DFT results

Calculations on ZrTiGe2O8 (Immm) with LDA+U (remark: doubtful: it includes the strain energy of another functional's geometry) yield an enthalpy of mixing ΔH_mix from the Cmmm end members TiGeO4 and ZrGeO4 of 6.514 meV atom⁻¹.